Calculated properties

gaseous CH3CF3, name: 1,1,1-trifluoroethane by ωB97X-D3(BJ) → Hirshfeld fragment charge q(CH<sub>3</sub>) 0.07 e, stockholder (Hirshfeld) charge on the C atom that carries no H 0.20 e, per-atom F Hirshfeld charge -0.09 e
gaseous nBuOH, name: 1-butanol by ωB97X-D3(BJ) → Hirshfeld fragment charge q(CH<sub>3</sub>) 0.00 e, least positive CH<sub>2</sub> fragment charge (Hirshfeld) 0.00 e, most positive Hirshfeld charge on a single CH<sub>2</sub> group 0.07 e, Hirshfeld fragment charge q(OH) -0.08 e
gaseous CH3OO⁺, triplet, cation of: methylperoxyl radical by ωB97X-D3(BJ) (remark: the ion is at best metastable) → Hirshfeld fragment charge q(CH<sub>3</sub>) 0.53 e, lowest net atomic charge on O from Hirshfeld population analysis 0.20 e, most positive Hirshfeld charge on a single O atom 0.28 e, Hirshfeld spin on the CH<sub>3</sub> unit 0.12, lowest Hirshfeld atomic spin density among the O atoms 0.70, highest Hirshfeld atomic spin density on any O atom 1.18
gaseous MeOH⁺, doublet, cation of: methanol by ωB97X-D3(BJ) → Hirshfeld fragment charge q(CH<sub>3</sub>) 0.59 e, Hirshfeld fragment charge q(OH) 0.41 e, Hirshfeld spin on the CH<sub>3</sub> unit 0.39, Hirshfeld spin on the OH unit 0.61